DFT results

a (100)-oriented wurtzite-derived beryllium silicon nitride surface (7.5-Å-thick slab) was studied in WC, where its conduction band minimum below the vacuum level equals 3.05 eV.